First-principles data

At the r²SCAN level, FeNi5Al (P4/mmm) (remark: not the ground state; doubtful) shows an elastic tensor component C44 of 101.3 GPa, a maximum zone-centre vibrational frequency of the computational cell of 408.1 cm^-1, a Poisson's ratio (Hill) of 0.335, a longitudinal wave velocity of the polycrystalline aggregate of 5.726 km/s, a vt (polycrystal) of 2.850 km/s and an elastic Debye temperature θD of 416.8 K.

According to SCAN+rVV10, FeCoAl2 (P4/mmm) has a density of states within about 0.2 eV of the Fermi energy of 0.259 states/eV per atom, a Fermi-surface average of vF of 5.028 10⁵ m/s, a spin polarisation in the vicinity of the Fermi level of 40.84 % and a largest local magnetic moment (spin contribution) of 1.238 Bohr magnetons.